Simulation summary

When orthorhombic NiAl3 (Pnma, #62) (cementite-type structure, axes c < a < b, in shear on (010) along [100], other stresses relaxed) is calculated with r2SCAN meta-GGA, the volume change (at 21% shear strain) is 2.9 %, the volume change (at 22.8% shear strain) is 3.4 % and the volume change (at 24.5% shear strain) is 3.8 %.
When hexagonal SiC (P6_3mc, #186) (wurtzite structure, in shear on (10-10) along [-12-10], other stresses relaxed) is calculated with r2SCAN meta-GGA, the volume change (at 1.4% shear strain) is 0.0 %, the volume change (at 3.5% shear strain) is 0.0 %, the volume change (at 7% shear strain) is 0.0 %, the volume change (at 10.5% shear strain) is 0.0 %, the volume change (at 14% shear strain) is 0.0 % and the volume change (at 17.5% shear strain) is -0.1 %.
When hexagonal WC (P-6m2, #187) (WC-type structure, in shear on (0001) along [2-1-10], other stresses relaxed) is calculated with r2SCAN meta-GGA (remark: past the first instability in r2SCAN), the volume change (at 17.5% shear strain) is 2.1 %, the volume change (at 21% shear strain) is 3.0 %, the volume change (at 24.5% shear strain) is 3.8 %, the volume change (at 26.2% shear strain) is 4.3 % and the volume change (at 28% shear strain) is 4.8 %.
When an ordered alloy with Al on 1 of 16 Cu sites in Cu (Fm-3m) (neutral Cu15Al cell of symmetry Im-3m, in tension along [110], other stresses relaxed) is calculated with r2SCAN meta-GGA, the volume change (at 8.1% tensile strain) is 1.4 %, the volume change (at 8.8% tensile strain) is 1.4 % and the volume change (at 10% tensile strain) is 1.2 %.